- AcLaS4, slab cut parallel to the (010) plane, ca. 8 Å thick, in the ordered crystal's own setting: HSE IP 4.93 eV
- BaPd6Si4 in #187: r²SCAN a-axis lattice constant 7.108 Å, length of lattice vector c 4.083 Å
- Na2UI6 in #148, ultrathin sheet, thickness 1 layer: TASK IP 6.13 eV
- Zr4TiC5 in I4/mmm, (110) surface, 9.2 Å film: r²SCAN specific surface energy 1.64 J/m2
- (11-20) ordered In0.5Ga0.5O surface in #166, 4.5-Å-thick slab: HSE (remark: doubtful) computed minimum direct energy gap 0.231 eV
- (1 0 1) Fe2Al surface in #139, 13.6-Å-thick slab: r²SCAN magnetization M 1.69 μ_B/atom
- W2RuPt in #139, neutral Pt on the W site, pure-element reservoirs, 32-atom supercell: HSE (remark: doubtful: it includes the strain energy of another functional's geometry) formation enthalpy 0.18 eV
- BiSBr in #11, neutral Bi-site vacancy, 24 atoms/cell: DFT-LDA computed largest energy gap near the Fermi level 0.808 eV, computed E_gap (HOMO-LUMO) 0.000 eV [experiment: undoped BiSBr (Pnma): optical gap 1.96 eV (optical absorption)]
- (0 1 0) SnS surface in #19, 8.9-Å-thick slab: HSE specific surface energy 0.23 J/m2
- CsVP2S7 in C2, neutral S vacancy (site 4 of 4), 33-atom cell, from the pure elements: PET-OMat-S (machine-learned potential) formation enthalpy 0.97 eV
- SrGeN2 in I-42d, (110) surface, 6.0 Å film: vdW-DF-cx computed minimum direct energy gap 1.714 eV
- (1 1 0) GaAlNP surface in #26, 12.1-Å-thick slab: r²SCAN+D3(BJ)-ATM specific surface energy 0.92 J/m2
- LiBrF4 in I-4, S substituting for Br, 25% S: HSEsol computed largest energy gap near the Fermi level 3.428 eV, computed E_gap (HOMO-LUMO) 3.428 eV, total spin magnetic moment of the cell 1 Bohr magnetons, largest local magnetic moment (spin contribution) 0.433 Bohr magnetons
- WMo2Ru5 in #42: HISS volume 14.0 Å3/atom
- Pt2Au4GaSn5 in #1, widely separated impurity pair: HSEsol electronic DOS in a window of about ±0.4 eV centered on the Fermi energy 0.308 states/eV per atom
- Mg2CdZnSe4 in #8: evGW0@r²SCAN computed largest energy gap near the Fermi level 2.913 eV, computed E_gap (HOMO-LUMO) 2.913 eV
- Zr2Sn, slab cut parallel to the (100) plane, thickness of about 8 Å, with substitution of the outermost Sn by Pb: GGA-PBEsol computed E_gap 0.00 eV
- KTlTe5 in #8, Ca dopant on a K site, 1 out of 4: HSE computed E_gap (HOMO-LUMO) 0.000 eV
- CoPt4, slab cut parallel to the (10-11) plane, approx. thickness: 7 Å, orientation: {733} (parent cubic basis), substitution: Ni for outermost Pt: r²SCAN electronic DOS in a window of about ±0.2 eV centered on the Fermi energy 1.154 states/eV per atom, DOS spin polarization near E_F -31.49 %, largest local magnetic moment (spin contribution) 2.143 Bohr magnetons
- Au3Cu5Sn8 in #164, neutral Au on the Sn site (site 4 of 4), pure-element reservoirs, 48-atom supercell: HSE (remark: doubtful: it includes the strain energy of another functional's geometry) formation enthalpy 0.24 eV
- CaCu3Si2Ge2O12 in #12: DFT-LDA (remark: doubtful: it includes the strain energy of another functional's geometry) formation enthalpy -2.11 eV per atom
- (0 1 0) Ba3Zn4Ge2 surface in #12, 8.8-Å-thick slab: r²SCAN average nearest-neighbor distance ⟨d_NN⟩ 2.731 Å, film thickness (nucleus to nucleus) 6.978 Å, minimum nearest-neighbour distance 2.409 Å
- Fe4As4Sb3P in #8: MS0 FeAsP–FeAsSb mixing energy (P2/m endmembers as reference) -0.897 meV atom⁻¹
- ordered In0.25Ga0.75As in #25, neutral As on the Ga site (site 1 of 2), pure-element reservoirs, 32-atom supercell: GGA-PBEsol formation enthalpy 1.94 eV
- (1 0 0) Ba2CaB2S6 surface in #12, 14.9-Å-thick slab: DFT-LDA IP 4.48 eV
- Ca2Ni3ZnSi4 in #21, Pd dopant on a Ni site (4-fold site), 1 out of 9: HSE electronic DOS in a window of about ±0.4 eV centered on the Fermi energy 0.323 states/eV per atom
- LaCu2P2 in #129: PBEsol+SOC electronic DOS in a window of about ±0.2 eV centered on the Fermi energy 0.200 states/eV per atom
- Ti5TaAl6 in Cmmm, neutral Al-on-Ti antisite (next to 8 Al, 1 Ta and 3 Ti), 36-atom cell, from the pure elements: DFT-LDA (remark: doubtful: it includes the strain energy of another functional's geometry) formation enthalpy 0.27 eV
- (0 1 0) ordered Cd0.5Zn0.5Te surface in #26, 7.7-Å-thick slab: HSE12s computed minimum direct energy gap 2.460 eV
- CuCdHgAlS4 in #82: TASK hole conductivity effective mass (directional harmonic mean) 0.784 m₀
- Zr6AlN in #148: GGA-PBEsol (remark: without LO-TO splitting) ω_max(Γ) 540 cm⁻¹
- ZrSe2 in #29: LAK hole conductivity effective mass (directional harmonic mean) 0.347 m₀